Relaxed structures from a DFT study of these cases:
- a regular Ge-Ge bond with added NH near the interface of GeO2 on Ge(001)
- a regular Ge-Ge bond near the interface of GeO2 on Ge(001)

They can include metastable forms and reference structures, such as a clean host or a free molecule. Learned potentials proposed many of the starting structures, and made any amorphous part.

A periodic cell (Ge124H7NO63, charge -1, net moment 1 μB), relaxed in r2SCAN:
195
Lattice="11.3532 0 0 0 11.3532 0 0.4811 -0.3806 28.5721" pbc="T T T"
O 5.008 4.812 0.114
H 4.375 9.257 0.063
O 5.78 0.536 0.585
O 3.163 2.813 0.816
O 8.581 8.208 0.779
H 11.141 5.394 1
Ge 7.203 1.35 1.304
Ge 2.026 7.418 1.255
Ge 9.764 9.45 1.309
Ge 1.976 1.636 1.452
Ge 4.276 4.015 1.52
Ge 10.178 4.329 1.52
Ge 3.864 9.142 1.483
Ge 7.455 7.098 1.662
Ge 0.205 8.379 2.647
Ge 8.609 11.177 2.639
Ge 2.937 5.625 2.744
Ge 3.076 11.163 2.691
Ge 0.184 2.735 2.758
Ge 5.919 2.775 2.828
Ge 5.741 8.347 2.854
Ge 8.75 5.577 3.016
Ge 10.077 1.242 4.087
Ge 1.538 9.869 4.134
Ge 4.495 1.241 4.157
Ge 1.556 4.184 4.196
Ge 7.195 9.847 4.168
Ge 7.269 4.153 4.313
Ge 4.404 6.893 4.271
Ge 10.225 7.031 4.258
Ge 3.035 2.717 5.528
Ge 8.723 2.679 5.594
Ge 2.974 8.415 5.569
Ge 8.69 8.447 5.56
Ge 0.137 11.248 5.579
Ge 5.829 5.538 5.705
Ge 0.21 5.576 5.684
Ge 5.867 11.248 5.656
Ge 1.587 1.327 6.971
Ge 10.115 4.128 7.032
Ge 7.285 7.018 7.013
Ge 4.415 9.812 7.015
Ge 10.092 9.833 7.025
Ge 7.303 1.302 7.055
Ge 4.411 4.095 7.059
Ge 1.621 7.001 7.067
Ge 3 -0.093 8.397
Ge 0.205 2.734 8.439
Ge 8.689 5.579 8.411
Ge 0.168 8.414 8.441
Ge 5.858 8.414 8.441
Ge 8.712 -0.11 8.469
Ge 5.867 2.713 8.455
Ge 3.033 5.567 8.466
Ge 4.419 1.301 9.848
Ge 7.277 4.174 9.84
Ge 1.608 9.834 9.834
Ge 10.149 1.307 9.867
Ge 1.603 4.156 9.887
Ge 4.458 6.985 9.878
Ge 10.098 6.981 9.857
Ge 7.276 9.832 9.878
Ge 8.725 2.769 11.222
Ge 0.222 -0.121 11.275
Ge 5.834 -0.102 11.265
Ge 3.044 2.736 11.294
Ge 5.86 5.553 11.289
Ge 11.531 5.593 11.281
Ge 3.036 8.439 11.262
Ge 8.687 8.396 11.294
Ge 7.242 1.397 12.6
Ge 1.657 1.273 12.707
Ge 10.135 4.138 12.687
Ge 4.446 4.159 12.749
Ge 1.602 7.037 12.679
Ge 7.25 6.972 12.716
Ge 4.449 9.833 12.722
Ge 10.163 9.802 12.685
Ge 8.673 -0.051 13.9
Ge 0.24 2.707 14.068
Ge 8.686 5.541 14.084
Ge 2.989 5.616 14.101
Ge 5.801 8.375 14.15
Ge 3.111 -0.075 14.187
Ge 5.89 2.743 14.164
Ge 0.246 8.428 14.18
Ge 7.303 9.902 15.322
Ge 10.055 1.307 15.36
Ge 1.636 4.136 15.502
Ge 10.145 6.884 15.484
Ge 7.271 4.208 15.593
Ge 4.276 7.048 15.648
Ge 4.549 1.289 15.661
Ge 1.701 9.894 15.65
Ge 8.928 8.666 16.584
Ge 11.266 -0.214 16.768
Ge 8.946 2.908 16.805
Ge 6.014 -0.216 16.932
Ge 3.341 3.049 16.918
Ge 11.342 5.269 16.886
Ge 5.643 5.497 16.929
N 10.412 9.563 17.238
Ge 2.934 8.449 17.28
H 11.14 8.854 17.276
O 10.14 4.065 17.371
O 4.511 4.252 17.516
H 6.91 0.611 17.852
H 0.549 5.721 18.214
O 8.114 8.478 18.165
O 8.476 2.128 18.339
O 6.314 6.35 18.329
O 11.246 0.604 18.357
O 2.554 2.5 18.406
Ge 4.685 9.724 18.419
O 1.965 7.535 18.543
O 3.936 -0.255 19.257
O 10.589 7.562 19.477
O 6.739 3.852 19.58
Ge 9.115 8.525 19.613
O 5.424 8.729 19.693
O 1.046 9.824 19.725
Ge 8.252 2.982 19.843
Ge 6.383 7.268 19.825
Ge 0.885 8.093 19.83
Ge 11.072 10.97 19.789
Ge 2.629 3.001 20.076
O 9.635 3.974 20.191
O 9.562 10.132 20.176
O 3.868 4.213 20.314
O 1.139 3.795 20.488
O 7.93 7.67 20.587
Ge 5.538 4.423 20.742
Ge 3.951 0.241 20.92
O 11.449 0.789 21.001
O 5.744 6.134 21.035
O 2.867 1.591 21.076
O 8.044 1.878 21.18
O 5.59 0.681 21.345
Ge 10.964 3.898 21.32
O 1.246 7.631 21.478
O 3.46 10.248 21.906
Ge 6.565 1.898 22.122
O 10.868 5.456 22.054
O 5.881 3.51 22.2
O 10.69 2.789 22.636
O 5.653 8.434 22.569
Ge 11.187 1.114 22.683
Ge 0.406 6.752 22.756
Ge 4.382 9.501 23.182
O 9.989 0.017 23.263
O 3.385 2.808 23.604
O 10.429 7.578 23.596
O 1.237 0.966 23.723
O 7.687 6.42 23.669
Ge 6.093 7.167 23.729
O 6.96 1.511 23.76
O 1.684 6.241 23.84
O 4.648 6.131 23.91
H 3.905 3.521 23.994
O 3.191 8.614 24.1
O 4.98 10.821 24.164
Ge 3.163 6.915 24.518
Ge 2.08 2.224 24.601
Ge 9.219 6.726 24.573
O 7.88 10.336 24.631
Ge 6.521 0.087 24.661
Ge 9.472 -0.281 24.915
O 0.998 3.558 24.885
O 10.017 5.236 25.046
O 5.998 8.199 25.16
O 10.445 9.784 25.551
H 9.433 0.96 25.779
Ge 11.2 4.305 25.949
O 2.796 1.522 26.033
O 8.714 7.615 26.007
O 3.063 6.642 26.241
O 6.38 0.669 26.305
O 1.672 10.211 26.449
Ge 7.069 7.993 26.511
O 10.342 2.993 26.749
O 0.457 7.725 26.812
Ge 11.514 9.437 26.861
Ge 2.637 0.15 27.087
O 0.784 5.108 27.194
O 6.378 6.594 27.286
Ge 1.708 6.611 27.391
O 6.898 9.444 27.474
O 4.169 10.747 27.471
O 8.114 4.351 27.642
Ge 5.911 10.913 27.563
Ge 9.345 3.211 28.194
Ge 6.946 5.403 28.445
O 10.817 9.885 28.406
O 1.765 0.645 28.519
O 8.579 1.641 28.493

A periodic cell (Ge124H7NO63, charge -2), relaxed in r2SCAN:
195
Lattice="11.3532 0 0 0 11.3532 0 0.4811 -0.3806 28.5721" pbc="T T T"
H 4.338 9.287 0.032
O 5.068 4.776 0.107
O 5.785 0.597 0.553
O 3.175 2.853 0.8
O 8.606 8.26 0.777
H 11.15 5.448 0.989
Ge 7.204 1.388 1.3
Ge 2.036 7.454 1.296
Ge 9.776 9.511 1.315
Ge 1.983 1.677 1.421
Ge 4.298 4.034 1.518
Ge 10.197 4.383 1.526
Ge 3.874 9.185 1.466
Ge 7.484 7.142 1.651
Ge 8.618 11.225 2.642
Ge 0.208 2.781 2.743
Ge 2.975 5.659 2.74
Ge 0.215 8.435 2.656
Ge 3.076 11.206 2.674
Ge 5.933 2.805 2.836
Ge 5.762 8.387 2.828
Ge 8.772 5.628 3.019
Ge 4.511 1.269 4.149
Ge 10.104 1.297 4.071
Ge 1.558 9.921 4.13
Ge 1.585 4.224 4.183
Ge 7.212 9.884 4.159
Ge 7.294 4.196 4.302
Ge 4.441 6.938 4.254
Ge 10.249 7.076 4.259
Ge 3.059 2.753 5.519
Ge 3.01 8.463 5.543
Ge 0.157 -0.054 5.572
Ge 5.889 -0.071 5.648
Ge 8.755 2.726 5.582
Ge 8.714 8.489 5.555
Ge 0.247 5.621 5.674
Ge 5.859 5.582 5.696
Ge 7.336 1.341 7.029
Ge 1.62 1.367 6.964
Ge 4.443 4.135 7.039
Ge 10.153 4.171 7.017
Ge 1.67 7.055 7.037
Ge 7.324 7.053 7.006
Ge 4.446 9.845 7.007
Ge 10.114 9.886 7.01
Ge 3.039 -0.056 8.392
Ge 5.903 2.747 8.427
Ge 0.239 2.778 8.431
Ge 3.066 5.611 8.441
Ge 8.734 5.613 8.408
Ge 0.207 8.461 8.398
Ge 5.9 8.453 8.433
Ge 8.732 -0.065 8.461
Ge 4.477 1.337 9.83
Ge 7.317 4.192 9.82
Ge 10.164 7.036 9.817
Ge 1.631 9.875 9.812
Ge 10.18 1.349 9.852
Ge 1.648 4.206 9.861
Ge 4.508 7.013 9.857
Ge 7.311 9.872 9.876
Ge 8.754 2.794 11.226
Ge 0.229 5.647 11.245
Ge 3.073 8.474 11.217
Ge 0.251 -0.071 11.261
Ge 5.863 -0.074 11.275
Ge 3.097 2.78 11.252
Ge 5.919 5.576 11.27
Ge 8.759 8.44 11.258
Ge 7.309 1.39 12.626
Ge 10.164 4.222 12.643
Ge 1.678 7.061 12.645
Ge 1.706 1.336 12.655
Ge 4.505 4.176 12.727
Ge 7.327 7.018 12.654
Ge 4.439 9.876 12.709
Ge 10.203 9.854 12.685
Ge 8.728 -0.039 13.993
Ge 0.295 2.8 13.973
Ge 5.816 8.356 14.039
Ge 8.737 5.612 14.079
Ge 3.105 5.675 14.08
Ge 0.357 8.507 14.125
Ge 3.019 -0.091 14.189
Ge 5.938 2.743 14.16
Ge 10.237 1.372 15.33
Ge 7.261 9.836 15.293
Ge 1.698 4.188 15.424
Ge 10.289 6.968 15.405
Ge 4.564 1.242 15.597
Ge 7.34 4.224 15.576
Ge 4.306 7.179 15.634
Ge 1.844 9.711 15.769
Ge 8.965 8.643 16.514
Ge 11.402 11.105 16.707
Ge 3.376 3.038 16.82
Ge 9.072 2.953 16.765
Ge 11.431 5.342 16.828
Ge 5.66 5.538 16.834
Ge 5.87 10.968 16.919
N 10.008 9.996 17.185
O 10.187 4.185 17.355
O 4.54 4.255 17.384
Ge 2.6 7.882 17.538
H 9.331 10.63 17.616
H 6.774 0.425 17.862
H 0.664 5.855 18.129
O 8.27 8.206 18.103
O 11.426 0.537 18.335
O 8.617 2.135 18.294
O 2.567 2.505 18.31
O 6.266 6.243 18.35
Ge 4.43 9.474 18.309
O 3.862 10.964 19.164
O 2.171 7.222 19.311
O 6.772 3.78 19.519
Ge 9.153 8.415 19.61
O 5.436 8.704 19.605
O 10.629 7.465 19.67
O 1.058 9.702 19.728
Ge 11.129 10.882 19.733
Ge 8.305 2.956 19.798
Ge 6.354 7.236 19.793
Ge 2.65 2.955 19.989
Ge 0.895 8.01 20.149
O 9.577 10.075 20.074
O 9.629 3.998 20.248
O 3.892 4.164 20.228
O 1.148 3.711 20.444
O 7.889 7.672 20.576
Ge 5.561 4.376 20.657
Ge 3.951 0.149 20.797
O 11.448 0.703 20.975
O 2.911 1.538 20.978
O 5.77 6.072 21.026
O 8.062 1.808 21.1
O 5.594 0.573 21.262
Ge 11.007 3.881 21.315
O 1.032 7.919 21.897
O 3.446 10.212 21.866
Ge 6.563 1.815 22.007
O 5.87 3.42 22.106
O 11.01 5.422 22.096
Ge 11.176 1.057 22.638
O 10.714 2.742 22.61
O 5.6 8.358 22.585
Ge 11.665 6.757 22.961
O 9.978 -0.032 23.248
Ge 4.348 9.477 23.15
O 3.327 2.803 23.531
O 1.203 0.927 23.723
O 6.97 1.439 23.656
O 10.254 7.498 23.717
O 7.567 6.301 23.803
Ge 6.005 7.116 23.775
H 3.81 3.562 23.881
O 4.543 6.112 23.992
O 1.563 6.278 24.107
O 3.16 8.633 24.12
O 4.973 10.781 24.143
Ge 6.517 0.059 24.604
Ge 2.052 2.206 24.553
Ge 3.103 6.963 24.615
O 7.871 10.297 24.647
Ge 9.093 6.632 24.695
Ge 9.467 -0.317 24.897
O 0.99 3.547 24.894
O 9.969 5.177 25.145
O 5.938 8.189 25.183
O 10.434 9.753 25.57
H 9.437 0.929 25.759
O 2.799 1.515 25.98
Ge 11.233 4.3 25.987
O 8.631 7.564 26.112
O 6.373 0.682 26.243
O 3.081 6.791 26.361
Ge 6.986 8.002 26.549
O 1.67 10.204 26.472
O 10.408 2.987 26.82
Ge 11.497 9.466 26.897
O 11.768 7.748 26.978
Ge 2.628 0.174 27.062
O 0.847 5.123 27.204
O 6.291 6.624 27.36
Ge 1.709 6.649 27.467
O 6.851 9.472 27.486
O 4.164 10.8 27.483
Ge 5.906 10.968 27.532
O 8.158 4.412 27.629
Ge 9.361 3.251 28.213
O 10.797 9.981 28.421
O 1.762 0.704 28.487
O 8.575 1.693 28.496
Ge 6.965 5.425 28.453

A periodic cell (Ge124H7NO63, charge -2), relaxed in r2SCAN:
195
Lattice="11.3532 0 0 0 11.3532 0 0.4811 -0.3806 28.5721" pbc="T T T"
H 4.347 9.277 0.03
O 5.078 4.764 0.104
O 5.784 0.595 0.561
O 3.18 2.848 0.798
O 8.606 8.255 0.777
H 11.16 5.438 0.994
Ge 7.206 1.388 1.299
Ge 2.035 7.453 1.29
Ge 9.775 9.509 1.309
Ge 1.985 1.672 1.413
Ge 4.303 4.03 1.515
Ge 10.203 4.373 1.523
Ge 3.879 9.178 1.462
Ge 7.487 7.136 1.653
Ge 8.622 11.223 2.638
Ge 0.214 2.773 2.743
Ge 2.978 5.657 2.734
Ge 0.217 8.435 2.651
Ge 3.082 11.201 2.666
Ge 5.937 2.804 2.837
Ge 5.766 8.383 2.83
Ge 8.779 5.621 3.015
Ge 4.516 1.264 4.145
Ge 10.11 1.288 4.072
Ge 1.567 9.916 4.125
Ge 1.593 4.219 4.18
Ge 7.221 9.881 4.158
Ge 7.301 4.192 4.302
Ge 4.445 6.932 4.253
Ge 10.256 7.07 4.254
Ge 3.067 2.748 5.518
Ge 3.017 8.459 5.542
Ge 0.167 -0.062 5.57
Ge 5.896 -0.074 5.646
Ge 8.762 2.721 5.581
Ge 8.725 8.483 5.553
Ge 0.256 5.617 5.671
Ge 5.867 5.577 5.695
Ge 7.346 1.335 7.029
Ge 1.627 1.362 6.961
Ge 4.455 4.127 7.039
Ge 10.162 4.166 7.014
Ge 1.679 7.047 7.037
Ge 7.331 7.051 7.003
Ge 4.455 9.841 7.004
Ge 10.135 9.869 7.011
Ge 3.047 -0.061 8.388
Ge 8.751 -0.077 8.448
Ge 5.915 2.743 8.432
Ge 0.251 2.775 8.429
Ge 3.078 5.605 8.439
Ge 8.745 5.612 8.402
Ge 0.227 8.448 8.415
Ge 5.909 8.449 8.432
Ge 4.479 1.332 9.828
Ge 10.195 1.334 9.841
Ge 7.331 4.198 9.818
Ge 10.178 7.016 9.827
Ge 1.66 9.868 9.825
Ge 1.661 4.202 9.863
Ge 4.514 7.01 9.858
Ge 7.334 9.865 9.865
Ge 8.774 2.787 11.204
Ge 3.101 8.467 11.244
Ge 0.267 -0.079 11.261
Ge 5.884 -0.079 11.252
Ge 3.106 2.779 11.256
Ge 0.245 5.629 11.265
Ge 5.926 5.581 11.27
Ge 8.776 8.432 11.255
Ge 7.305 1.409 12.592
Ge 1.723 1.324 12.66
Ge 4.515 4.18 12.728
Ge 10.196 4.163 12.652
Ge 7.347 7.01 12.655
Ge 1.678 7.066 12.664
Ge 10.229 9.835 12.684
Ge 4.517 9.858 12.717
Ge 8.73 -0.028 13.923
Ge 0.305 2.742 14.033
Ge 8.744 5.561 14.037
Ge 3.098 -0.078 14.147
Ge 3.116 5.68 14.082
Ge 5.901 8.365 14.1
Ge 5.954 2.751 14.155
Ge 0.367 8.505 14.171
Ge 7.337 9.925 15.334
Ge 10.167 1.313 15.356
Ge 1.704 4.199 15.435
Ge 10.221 6.932 15.383
Ge 4.585 1.262 15.598
Ge 7.345 4.233 15.575
Ge 4.31 7.199 15.638
Ge 1.92 9.799 15.736
Ge 9.01 8.678 16.543
Ge 11.42 11.105 16.72
Ge 9.055 2.943 16.786
Ge 3.385 3.053 16.824
Ge 11.409 5.344 16.817
Ge 5.66 5.551 16.837
Ge 5.887 11.007 16.946
N 10.488 9.571 17.211
H 11.205 8.849 17.303
O 10.23 4.126 17.358
O 4.551 4.264 17.404
Ge 2.581 7.923 17.536
H 6.753 0.479 17.906
H 0.625 5.891 18.116
O 8.228 8.312 18.103
O 11.308 0.593 18.309
O 8.573 2.161 18.318
O 2.583 2.488 18.304
O 6.309 6.261 18.333
Ge 4.428 9.492 18.301
O 3.855 10.977 19.161
O 2.128 7.349 19.331
O 6.719 3.785 19.535
Ge 9.102 8.489 19.616
O 5.407 8.706 19.604
O 10.595 7.564 19.684
Ge 11.015 10.968 19.725
Ge 8.263 2.983 19.818
Ge 6.335 7.244 19.786
O 0.985 9.829 19.8
Ge 2.609 2.948 19.983
O 9.478 10.154 20.073
Ge 0.853 8.125 20.182
O 9.575 4.044 20.264
O 3.84 4.162 20.254
O 1.091 3.699 20.384
O 7.862 7.689 20.571
Ge 5.511 4.387 20.67
Ge 3.918 0.16 20.796
O 11.29 0.831 20.944
O 2.84 1.522 20.969
O 5.724 6.088 21.01
O 8.03 1.846 21.131
O 5.551 0.617 21.267
Ge 10.98 3.922 21.295
O 0.998 8.007 21.928
O 3.435 10.213 21.863
Ge 6.524 1.845 22.027
O 11.048 5.491 22.012
O 5.833 3.453 22.131
Ge 11.112 1.13 22.632
O 10.704 2.832 22.639
O 5.593 8.367 22.592
Ge 11.652 6.797 22.951
Ge 4.336 9.483 23.15
O 9.922 0.041 23.261
O 3.314 2.785 23.508
O 1.156 0.951 23.692
O 6.93 1.461 23.674
O 10.229 7.503 23.714
O 7.55 6.301 23.81
Ge 5.992 7.123 23.782
H 3.809 3.536 23.857
O 4.53 6.12 23.991
O 1.546 6.295 24.092
O 3.151 8.641 24.124
O 4.956 10.786 24.147
Ge 2.037 2.2 24.534
Ge 6.496 0.069 24.612
Ge 3.087 6.968 24.61
Ge 9.08 6.631 24.696
O 7.855 10.313 24.656
Ge 9.447 -0.294 24.911
O 1.015 3.562 24.91
O 9.967 5.176 25.126
O 5.928 8.192 25.193
O 10.439 9.775 25.548
H 9.412 0.929 25.803
O 2.79 1.487 25.947
Ge 11.228 4.303 25.98
O 8.625 7.566 26.114
O 6.354 0.688 26.253
O 3.062 6.787 26.355
O 1.671 10.185 26.483
Ge 6.981 8.004 26.555
O 10.403 2.985 26.807
Ge 11.484 9.466 26.886
O 11.748 7.748 26.967
Ge 2.622 0.167 27.055
O 0.822 5.13 27.21
O 6.289 6.624 27.366
Ge 1.691 6.653 27.462
O 6.851 9.474 27.491
O 4.156 10.801 27.497
Ge 5.899 10.967 27.541
O 8.167 4.418 27.626
Ge 9.364 3.25 28.207
O 10.78 9.98 28.408
O 1.758 0.717 28.474
O 8.571 1.694 28.492
Ge 6.968 5.422 28.453

A periodic cell (Ge124H7NO63), relaxed in r2SCAN:
195
Lattice="11.3532 0 0 0 11.3532 0 0.4811 -0.3806 28.5721" pbc="T T T"
O 5 4.837 0.117
H 4.351 9.285 0.06
O 5.796 0.554 0.585
O 3.156 2.83 0.831
O 8.577 8.24 0.793
H 11.143 5.433 1.019
Ge 7.21 1.368 1.311
Ge 2.03 7.438 1.282
Ge 9.761 9.482 1.317
Ge 1.966 1.655 1.458
Ge 4.276 4.032 1.519
Ge 10.178 4.364 1.526
Ge 3.859 9.173 1.485
Ge 7.447 7.12 1.652
Ge 0.195 8.401 2.655
Ge 3.054 11.182 2.71
Ge 8.603 11.196 2.656
Ge 0.175 2.761 2.76
Ge 5.915 2.79 2.83
Ge 2.941 5.641 2.751
Ge 5.731 8.362 2.855
Ge 8.738 5.602 3.019
Ge 10.07 1.273 4.092
Ge 4.489 1.26 4.16
Ge 1.547 4.206 4.197
Ge 1.523 9.885 4.15
Ge 7.182 9.864 4.171
Ge 7.259 4.175 4.314
Ge 4.396 6.915 4.278
Ge 10.212 7.051 4.262
Ge 3.019 2.731 5.531
Ge 8.707 2.698 5.603
Ge 2.96 8.43 5.582
Ge 8.672 8.461 5.566
Ge 0.115 11.266 5.59
Ge 0.196 5.592 5.686
Ge 5.813 5.552 5.711
Ge 5.852 11.26 5.662
Ge 1.573 1.341 6.975
Ge 10.1 4.147 7.036
Ge 7.271 7.03 7.017
Ge 4.399 9.828 7.023
Ge 10.061 9.858 7.03
Ge 7.285 1.316 7.058
Ge 4.393 4.108 7.06
Ge 1.603 7.014 7.072
Ge 2.982 -0.083 8.407
Ge 0.181 2.743 8.444
Ge 8.667 5.585 8.422
Ge 5.841 8.426 8.447
Ge 11.487 8.428 8.431
Ge 8.679 -0.095 8.488
Ge 5.844 2.72 8.457
Ge 3.009 5.571 8.475
Ge 7.254 4.172 9.845
Ge 1.571 9.843 9.822
Ge 4.407 1.31 9.855
Ge 10.122 1.326 9.878
Ge 1.578 4.158 9.893
Ge 4.445 6.99 9.877
Ge 10.071 7.006 9.853
Ge 7.243 9.843 9.898
Ge 8.691 2.775 11.248
Ge 2.996 8.439 11.236
Ge 0.19 -0.114 11.274
Ge 5.8 -0.095 11.297
Ge 3.022 2.733 11.298
Ge 5.842 5.552 11.296
Ge 11.498 5.608 11.266
Ge 8.658 8.406 11.305
Ge 7.235 1.381 12.639
Ge 1.621 1.277 12.703
Ge 4.42 4.157 12.747
Ge 10.088 4.197 12.684
Ge 1.588 7.029 12.658
Ge 7.223 6.978 12.724
Ge 4.36 9.844 12.716
Ge 10.127 9.826 12.691
Ge 8.662 -0.058 13.979
Ge 11.568 2.76 14.009
Ge 2.961 5.609 14.101
Ge 8.672 5.592 14.141
Ge 5.715 8.364 14.098
Ge 11.582 8.43 14.139
Ge 3.009 -0.106 14.234
Ge 5.855 2.737 14.167
Ge 10.119 1.361 15.344
Ge 7.225 9.819 15.295
Ge 1.611 4.117 15.489
Ge 10.212 6.932 15.514
Ge 4.512 1.257 15.646
Ge 7.247 4.198 15.594
Ge 4.262 7.028 15.632
Ge 1.618 9.793 15.711
Ge 8.889 8.647 16.57
Ge 11.257 -0.195 16.784
Ge 8.937 2.909 16.783
Ge 3.313 3.013 16.902
Ge 11.348 5.261 16.902
Ge 5.621 5.483 16.928
Ge 5.977 11.094 16.907
O 10.03 4.168 17.334
Ge 2.939 8.381 17.308
N 9.918 10.001 17.266
O 4.498 4.212 17.459
H 9.232 10.609 17.719
H 6.903 0.58 17.791
H 0.577 5.629 18.244
O 8.143 8.32 18.164
O 8.508 2.113 18.321
O 11.352 0.569 18.404
O 2.541 2.501 18.407
O 6.157 6.363 18.361
Ge 4.671 9.707 18.439
O 2.047 7.378 18.549
O 3.934 11.095 19.262
O 10.621 7.464 19.395
O 6.835 3.912 19.573
Ge 9.162 8.433 19.603
O 1.11 9.687 19.576
O 5.477 8.766 19.713
Ge 8.315 2.985 19.826
Ge 6.391 7.274 19.847
Ge 0.917 7.968 19.777
Ge 11.185 10.865 19.795
Ge 2.694 3.02 20.069
O 9.738 3.928 20.152
O 3.946 4.225 20.241
O 9.662 10.029 20.179
O 1.223 3.829 20.523
O 7.958 7.635 20.599
Ge 5.6 4.432 20.729
Ge 3.994 0.247 20.923
O 11.668 0.577 21.062
O 2.965 1.636 21.092
O 5.781 6.138 21.073
O 8.087 1.874 21.152
O 5.649 0.645 21.331
Ge 11.03 3.862 21.324
O 1.226 7.573 21.455
O 3.482 10.266 21.913
Ge 6.612 1.879 22.098
O 10.883 5.382 22.13
O 5.909 3.483 22.169
O 10.745 2.683 22.568
O 5.66 8.433 22.57
Ge 11.279 1.027 22.687
Ge 0.406 6.725 22.767
Ge 4.404 9.516 23.188
O 10.049 -0.038 23.261
O 3.408 2.836 23.642
O 10.423 7.564 23.584
O 7.015 1.503 23.738
O 7.687 6.411 23.691
Ge 6.096 7.168 23.733
O 1.293 0.948 23.776
O 4.644 6.144 23.936
O 1.682 6.273 23.882
H 3.907 3.567 24.027
O 3.204 8.642 24.107
O 5.014 10.835 24.166
Ge 3.17 6.949 24.538
Ge 2.101 2.243 24.629
Ge 9.221 6.73 24.585
O 7.913 10.335 24.645
Ge 6.561 0.095 24.654
Ge 9.514 -0.297 24.911
O 0.987 3.563 24.88
O 10.032 5.261 25.101
O 6.005 8.217 25.155
O 10.472 9.766 25.571
H 9.493 0.957 25.76
Ge 11.229 4.326 25.972
O 8.718 7.631 26.015
O 2.798 1.561 26.081
O 6.414 0.685 26.298
O 3.079 6.71 26.273
Ge 7.073 8.012 26.506
O 1.695 10.209 26.479
O 10.374 3.018 26.784
O 0.455 7.741 26.932
Ge 11.528 9.458 26.898
Ge 2.649 0.166 27.101
O 0.846 5.115 27.21
O 6.377 6.61 27.279
Ge 1.736 6.632 27.423
O 6.889 9.45 27.488
O 4.189 10.78 27.485
Ge 5.931 10.938 27.555
O 8.111 4.357 27.652
Ge 9.353 3.232 28.205
Ge 6.942 5.421 28.435
O 10.806 9.936 28.426
O 1.767 0.639 28.537
O 8.603 1.658 28.515
